Calculated properties

an N vacancy with added Cl near the interface of SiO2 on the polar faces of GaN, 1.3 Å into the GaN from interface 1, the Ga face, (0001), of GaN against SiO2
functional: HSE
remark: one site in one model; this method missed its lab check
transition level above valence band of GaN (+2/+1): 2.27 eV
transition level above valence band of GaN (+1/0): 2.50 eV

N vacancy with added H near the Al$_{2}$O$_{3}$/GaN(0001) interface, interface 1 (Al$_{2}$O$_{3}$ on Ga-polar GaN(0001)), 1.5 Å into the GaN
functional: HISS
remark: one site in one model; a metastable level in HSE06; includes a wider rearrangement of the stack; its depth differs with its charge; the same calculation in HSE06 missed its lab check
transition level above valence band of GaN (+1/0): 2.11 eV
transition level above valence band of GaN (0/-1): 4.06 eV

gallium dangling bond bonded to three N with Mg substituted for the gallium atom, near the interface of Si$_{3}$N$_{4}$ on the polar faces of GaN, interface 1 (Si$_{3}$N$_{4}$ on Ga-polar GaN(0001)), 0.6 Å into the GaN
functional: HISS
remark: one site in one model; a metastable level in HSE06; the defect moves or rebonds away from this site; the same calculation in HSE06 missed its lab check
transition level above valence band of GaN (-1/-2): 3.27 eV

near-interface O vacancy in Al$_{2}$SiO$_{5}$/GaN(0001), interface 1: Ga-polar GaN (0001) vs. amorphous Al$_{2}$SiO$_{5}$, site 3.3 Å inside the Al$_{2}$SiO$_{5}$, bonded to 2 Al + 1 Si
functional: TASK
remark: one site in one model; a metastable level in HSE06; the same calculation in HSE06 missed its lab check
transition level above valence band of GaN (+1/0): 1.37 eV

near-interface N vacancy in HfO$_{2}$/GaN(0001), interface 1 (HfO$_{2}$ on Ga-polar GaN(0001)), 1.5 Å into the GaN
functional: HSE
remark: one site in one model; a metastable level; this method missed its lab check
transition level above valence band of GaN (0/-1): 2.64 eV